La2CrRh3As4 (P-4m2); r2SCAN meta-GGA; total magnetic moment per atom 0.3 μB per atom
Na2GeOsO6 (P1, triclinic); r2SCAN meta-GGA; total magnetic moment per atom 0.0 μB per atom
Li3Fe2O6 (C2/m, monoclinic); r2SCAN+U; total magnetic moment per atom 0.0 μB per atom
Gd6MgSi2S14 (P3, trigonal); r2SCAN meta-GGA; total magnetic moment per atom 0.0 μB per atom
Ca2MgMn2O8·2H2O (P-1, triclinic); r2SCAN+U; total magnetic moment per atom 0.0 μB per atom
AgCr2PaO8 (I-4m2); r2SCAN meta-GGA; total magnetic moment per atom 0.2 μB per atom
SrCa7Mn7TiO23 (P1, triclinic); r2SCAN+U; total magnetic moment per atom 0.6 μB per atom
Cs4NpO5 (I4, tetragonal); r2SCAN+rVV10; total magnetic moment per atom 0.0 μB per atom